Simulation summary

aqueous cleavage of the Si-Si bond of SiH2-SiH2 in the ring SiH2(SiH2)4 (a cluster model of amorphous silicon) by HF, 3 extra explicit H2O, [etchant] = 1 M, direct route, no adduct by DLPNO-CCSD(T)/CBS//B3LYP-D4 plus ωB97M-V/SMD solvation (remark: this method missed its lab check; the change with temperature is unreliable) => log10 of the reaction rate per bond in 1/s from the Eyring equation at 80 °C with 1 M etchant -6.3